Calculated properties

(100)-oriented tetragonal palladium cobalt germanide PdCo₂Ge₂ surface (space group P4/mbm), 6.8 Å slab
functional: HSE06
near-Fermi-level density of states (DOS, window half-width ≈ 0.2 eV): 0.259 states/eV per atom
DOS spin polarization near EF: -6.56 %
largest on-site spin moment: 1.905 μB

intermetallic IrZn₈, thin film exposing the (100) face, parent-cubic {110} orientation, thickness of about 8 Å, with replacement of the outermost zinc by mercury
functional: PBEsol
near-Fermi-level density of states (DOS, window half-width ≈ 0.2 eV): 0.332 states/eV per atom

(110)-oriented tetragonal intermetallic Ir₂InGa surface (space group P4/mmm), 6.3 Å slab
functional: r²SCAN+SOC
near-Fermi-level density of states (DOS, window half-width ≈ 0.2 eV): 0.740 states/eV per atom

intermetallic RuIr₂Co₂, thin film exposing the (0001) face, about 10 Å thick, orientation given in the ordered crystal's axes, with rhodium in place of the outermost iridium
functional: r2SCAN
near-Fermi-level density of states (DOS, window half-width ≈ 0.2 eV): 1.016 states/eV per atom
DOS spin polarization near EF: -26.16 %
largest on-site spin moment: 2.225 μB

(101)-oriented tetragonal intermetallic Ca₃La₄ surface (space group I4/mmm), 3.7 Å slab
functional: PBEsol
remark: doubtful: the cells may differ in a second way, such as a distortion that only some of them made, so their differences needn't come from the stated change
near-Fermi-level density of states (DOS, window half-width ≈ 0.2 eV): 1.766 states/eV per atom

LaNiIn (space group P-62m)
functional: PBEsol
near-Fermi-level density of states (DOS, window half-width ≈ 0.2 eV): 0.838 states/eV per atom

Nb4SnC2S (space group P-6m2), (11-20) surface, 4.9 Å film
functional: HISS
near-Fermi-level density of states (DOS, window half-width ≈ 0.2 eV): 0.381 states/eV per atom

(100)-oriented orthorhombic intermetallic La₃Bi₇ surface (space group Cmmm), 9.7 Å slab
functional: LDA
near-Fermi-level density of states (DOS, window half-width ≈ 0.2 eV): 0.540 states/eV per atom

Co4Cu (space group R-3m)
functional: PBEsol
near-Fermi-level density of states (DOS, window half-width ≈ 0.2 eV): 0.914 states/eV per atom
DOS spin polarization near EF: -64.61 %
largest on-site spin moment: 1.645 μB

(0001)-oriented rhombohedral intermetallic MnFe₂Ni₂ surface (space group R3̄m), 8.0 Å slab
functional: HSE06
near-Fermi-level density of states (DOS, window half-width ≈ 0.2 eV): 0.226 states/eV per atom
DOS spin polarization near EF: 13.02 %
largest on-site spin moment: 4.051 μB

YRh2Sn (space group I4/mmm), (100) surface, 11.1 Å film
functional: PBEsol
near-Fermi-level density of states (DOS, window half-width ≈ 0.2 eV): 0.416 states/eV per atom

YSc4 (space group I4/m)
functional: TM
near-Fermi-level density of states (DOS, window half-width ≈ 0.2 eV): 1.958 states/eV per atom

tetragonal intermetallic HfAg₄Zn₅ (space group P4/mmm)
functional: r2SCAN
near-Fermi-level density of states (DOS, window half-width ≈ 0.2 eV): 0.342 states/eV per atom

intermetallic Ba₃Pd₃Cu, thin film exposing the (001) face, about 15 Å thick, orientation given in the ordered crystal's axes, with platinum in place of the outermost palladium
functional: vdW-DF-cx
near-Fermi-level density of states (DOS, window half-width ≈ 0.2 eV): 0.301 states/eV per atom

(001)-oriented monoclinic Sn₃TeSe₃ surface (space group P2₁/m), 11.6 Å slab
functional: HSE06
remark: doubtful
near-Fermi-level density of states (DOS, window half-width ≈ 0.2 eV): 0.382 states/eV per atom

Hf2Ge (space group I4/mcm), (101) surface, 4.1 Å film
functional: HSE06
near-Fermi-level density of states (DOS, window half-width ≈ 0.2 eV): 0.505 states/eV per atom

tetragonal intermetallic CuInSn₂ (space group P4/mmm)
functional: AM05
near-Fermi-level density of states (DOS, window half-width ≈ 0.2 eV): 0.418 states/eV per atom

(001)-oriented orthorhombic intermetallic Ba₃CaMg surface (space group Cmcm), 12.5 Å slab
functional: r2SCAN
near-Fermi-level density of states (DOS, window half-width ≈ 0.2 eV): 1.507 states/eV per atom

(010)-oriented monoclinic intermetallic V₄W₅ surface (space group C2/m), 4.3 Å slab
functional: r2SCAN
near-Fermi-level density of states (DOS, window half-width ≈ 0.2 eV): 1.358 states/eV per atom

(101)-oriented tetragonal intermetallic Zr₄FeAg surface (space group P4/mcc), 8.4 Å slab
functional: TASK
near-Fermi-level density of states (DOS, window half-width ≈ 0.2 eV): 0.889 states/eV per atom

LaRhNiAl2 (space group P4/nmm)
functional: HSEsol
near-Fermi-level density of states (DOS, window half-width ≈ 0.2 eV): 0.458 states/eV per atom

(001)-oriented monoclinic Y₃Ge₂Si₂ surface (space group C2/m), 20.0 Å slab
functional: HSEsol
near-Fermi-level density of states (DOS, window half-width ≈ 0.2 eV): 0.355 states/eV per atom

AuAl8 (space group I4/mmm), (001) surface, 4.0 Å film
functional: MGGAC
near-Fermi-level density of states (DOS, window half-width ≈ 0.2 eV): 0.437 states/eV per atom

Nb5IrRh4 (space group P4/mmm), (110) surface, 4.0 Å film
functional: PBEsol
remark: doubtful
near-Fermi-level density of states (DOS, window half-width ≈ 0.2 eV): 1.194 states/eV per atom